Computed values

Ag12GaSn3 [P4/mmm], neutral Ag monovacancy (site 5 of 5), supercell size: 32 atoms / DFT-r2SCAN / mean radial displacement of the defect's first coordination shell (positive outward): -0.032 Å / max. displacement of host atoms: 0.096 Å
Ca3Mg2Ag [C2/m], neutral Mg monovacancy (next to 2 Ag, 8 Ca and 4 Mg), supercell size: 36 atoms / DFT-r2SCAN / mean radial displacement of the defect's first coordination shell (positive outward): 0.026 Å / max. displacement of host atoms: 0.183 Å
Mg2Ir5ZnB2 [P4/mbm], neutral Ir antisite on the Zn site, supercell size: 40 atoms / DFT-r2SCAN / mean radial displacement of the defect's first coordination shell (positive outward): 0.021 Å / max. displacement of host atoms: 0.058 Å
TiCo2Se3 [P21/m], neutral Se monovacancy (next to 2 Co and 2 Ti), supercell size: 24 atoms / r2SCAN+rVV10 / mean radial displacement of the defect's first coordination shell (positive outward): 0.033 Å / max. displacement of host atoms: 0.150 Å
Hf2Ti3Al2C3 [R-3m], neutral Al vacancy, 40-atom cell / DFT-r2SCAN / mean radial displacement of the defect's first coordination shell (positive outward): 0.008 Å / max. displacement of host atoms: 0.053 Å
Mg2SiO4 (dimagnesium silicate) [I-42d], neutral O monovacancy, supercell size: 56 atoms / DFT-HSE06 / mean radial displacement of the defect's first coordination shell (positive outward): -0.194 Å / max. displacement of host atoms: 0.205 Å
Ir2CoPt [R3m], neutral Ir vacancy (next to 9 Ir and 3 Pt), 36-atom cell / DFT-r2SCAN / mean radial displacement of the defect's first coordination shell (positive outward): -0.038 Å / max. displacement of host atoms: 0.069 Å
VCoPt14 [P4/mmm], neutral Pt monovacancy (site 4 of 5), supercell size: 32 atoms / DFT-r2SCAN / mean radial displacement of the defect's first coordination shell (positive outward): -0.083 Å / max. displacement of host atoms: 0.099 Å
Ta2Nb3C2N3 [P3m1], neutral Nb monovacancy (site 2 of 3), supercell size: 40 atoms / DFT-r2SCAN / mean radial displacement of the defect's first coordination shell (positive outward): 0.114 Å / max. displacement of host atoms: 0.158 Å
HfSeH2 [R3m], neutral H monovacancy (site 2 of 2), supercell size: 32 atoms / DFT-r2SCAN / mean radial displacement of the defect's first coordination shell (positive outward): -0.031 Å / max. displacement of host atoms: 0.136 Å
ordered Hf0.5Zr0.5O2 [I41/a], neutral Hf monovacancy, supercell size: 24 atoms / DFT-PBEsol / mean radial displacement of the defect's first coordination shell (positive outward): 0.282 Å / max. displacement of host atoms: 0.376 Å
zinc-blende magnesium monosulfide, neutral Mg monovacancy, supercell size: 54 atoms / DFT-r2SCAN / mean radial displacement of the defect's first coordination shell (positive outward): 0.109 Å / max. displacement of host atoms: 0.109 Å
Ni9InSn2 [P4/mmm], neutral In monovacancy, supercell size: 48 atoms / DFT-r2SCAN / mean radial displacement of the defect's first coordination shell (positive outward): -0.117 Å / max. displacement of host atoms: 0.123 Å
BaPdGa6 [P4/mmm], neutral Pd-on-Ga antisite (next to 3 Ga and 2 Pd), 32-atom cell / DFT-r2SCAN / mean radial displacement of the defect's first coordination shell (positive outward): -0.001 Å / max. displacement of host atoms: 0.126 Å
Ca6Sn2O [Fm-3m], neutral O monovacancy, supercell size: 36 atoms / DFT-r2SCAN / mean radial displacement of the defect's first coordination shell (positive outward): 0.080 Å / max. displacement of host atoms: 0.080 Å
ScMnCo2C [P2/m], neutral C monovacancy, supercell size: 30 atoms / DFT-PBEsol / mean radial displacement of the defect's first coordination shell (positive outward): -0.083 Å / max. displacement of host atoms: 0.220 Å
Ti8ZnSb2 [P-1], neutral Zn-on-Ti antisite (site 1 of 4), 33-atom cell / DFT-r2SCAN / mean radial displacement of the defect's first coordination shell (positive outward): 0.001 Å / max. displacement of host atoms: 0.184 Å
TiWRh3Co3 [P-4m2], neutral W antisite on the Co site (next to 2 Co, 6 Rh, 2 Ti and 2 W), supercell size: 32 atoms / DFT-r2SCAN / mean radial displacement of the defect's first coordination shell (positive outward): 0.044 Å / max. displacement of host atoms: 0.082 Å
Al7P4As3 [Cm], neutral As antisite on the Al site (site 2 of 7), supercell size: 42 atoms / DFT-HSE06 / mean radial displacement of the defect's first coordination shell (positive outward): 0.131 Å / max. displacement of host atoms: 0.152 Å
SrRuFeGe2 [I-4m2], neutral Sr monovacancy, supercell size: 25 atoms / DFT-r2SCAN / mean radial displacement of the defect's first coordination shell (positive outward): -0.018 Å / max. displacement of host atoms: 0.064 Å
YNbO4 [P2/c], neutral Nb-on-Y antisite, 24-atom cell / DFT-HSE06 / mean radial displacement of the defect's first coordination shell (positive outward): -0.128 Å / max. displacement of host atoms: 0.282 Å
Sc4IrAg3 [R-3m], neutral Ag monovacancy (next to 3 Ag, 3 Ir and 8 Sc), supercell size: 32 atoms / DFT-r2SCAN / mean radial displacement of the defect's first coordination shell (positive outward): -0.038 Å / max. displacement of host atoms: 0.207 Å
Hf2TiSSe5 [P3m1], neutral Hf monovacancy (next to 3 S and 3 Se), supercell size: 36 atoms / r2SCAN+D3(BJ) (remark: doubtful: the cell, or its vacuum, may be too small for this result) / mean radial displacement of the defect's first coordination shell (positive outward): 0.217 Å / max. displacement of host atoms: 1.075 Å
TiPt3Se8 [P-3m1], neutral Ti antisite on the Pt site (site 2 of 2), supercell size: 36 atoms / r2SCAN+D3(BJ) / mean radial displacement of the defect's first coordination shell (positive outward): 0.063 Å / max. displacement of host atoms: 0.094 Å
In3GaAl4P8 [P3m1], neutral P vacancy (site 3 of 8), 48-atom cell / DFT-r2SCAN / mean radial displacement of the defect's first coordination shell (positive outward): -0.276 Å / max. displacement of host atoms: 0.391 Å
BaPd5Au7 [C2], neutral Au monovacancy (next to 7 Au, 1 Ba and 6 Pd), supercell size: 26 atoms / DFT-r2SCAN / mean radial displacement of the defect's first coordination shell (positive outward): -0.033 Å / max. displacement of host atoms: 0.218 Å
LiCdPSe4 [I-4], neutral P vacancy, 35-atom cell / DFT-r2SCAN / mean radial displacement of the defect's first coordination shell (positive outward): -0.655 Å / max. displacement of host atoms: 1.835 Å
MgCd2HgSe4 [Pmm2], neutral Hg monovacancy, supercell size: 32 atoms / DFT-r2SCAN / mean radial displacement of the defect's first coordination shell (positive outward): -0.212 Å / max. displacement of host atoms: 0.241 Å
Rh4Zn3Sb [I4/mmm], neutral Zn monovacancy (next to 8 Rh, 1 Sb and 5 Zn), supercell size: 32 atoms / DFT-r2SCAN / mean radial displacement of the defect's first coordination shell (positive outward): -0.021 Å / max. displacement of host atoms: 0.088 Å
Cd4Hg3S6Se [R3m], neutral S monovacancy (site 1 of 6), supercell size: 42 atoms / DFT-r2SCAN / mean radial displacement of the defect's first coordination shell (positive outward): -0.277 Å / max. displacement of host atoms: 0.670 Å
Hg2ZnSeTe2 [P3m1], neutral Se vacancy, 24-atom cell / DFT-r2SCAN / mean radial displacement of the defect's first coordination shell (positive outward): -0.192 Å / max. displacement of host atoms: 2.478 Å
CaCu2In [Pmma], neutral Ca monovacancy, supercell size: 32 atoms / DFT-r2SCAN / mean radial displacement of the defect's first coordination shell (positive outward): -0.100 Å / max. displacement of host atoms: 0.283 Å